First-principles data

Formula; Symmetry; Case; Theory; Result; observed
CaO2; Pna21; -2% biaxial strain in the (001) plane; r²SCAN; "lowest ω_opt(Γ) (< 0 if imaginary) 136.9 1/cm; average ε_∞ 3.240; n_avg (long-wavelength limit, mean over directions) 1.800"; unstrained CaO2 (tetragonal, I4/mmm): refractive index = 1.895 (at 589 nm)
zinc-blende SiGe; F-43m; +1.5% uniaxial strain along [110]; r²SCAN; volume per atom 21.5 A^3/atom; -
CsYSTe; R3m; -; r²SCAN; "lowest ω_opt(Γ) (< 0 if imaginary) 55.02 1/cm; average ε_∞ 5.381; n_avg (long-wavelength limit, mean over directions) 2.320; birefringence (n_e − n_o) -0.253"; -
D022 TiAl3; -; -; revTPSS; calculated bandgap 0.00 eV; TiAl3 (phase not stated): band gap = 0 eV (metallic, no gap)